Computed values

* Au12Sn3Sb (space group Fmm2): DFT-r2SCAN (remark: doubtful: it includes the strain energy of another functional's geometry) ΔEf 0.02 eV/atom